DFT results

Q: What does r2SCAN meta-GGA give for one Cl atom captured by the N monovacancy in TiAlN2 (space group I41/amd, #141) (Cl, neighbours: 3×Al, 3×Ti, 2×N)?
A: The ħω_min of the three Cl normal modes (frozen host) is 37 meV, the second-lowest of the three local vibrational mode energies of Cl (host atoms fixed) is 44 meV and the highest vibrational mode energy ħω of Cl (host atoms fixed) is 52 meV.

Q: What does r2SCAN meta-GGA give for a Cl interstitial defect (Cl_i) in Ti2N (space group P42/mnm, #136) (alternative low-energy configuration, Cl coordinated to 6 Ti and 2 N, 1.77 Å from the closest Ti site of the defect-free lattice)?
A: The ħω_min of the three Cl normal modes (frozen host) is 26 meV, the second-lowest of the three local vibrational mode energies of Cl (host atoms fixed) is 41 meV and the highest vibrational mode energy ħω of Cl (host atoms fixed) is 59 meV.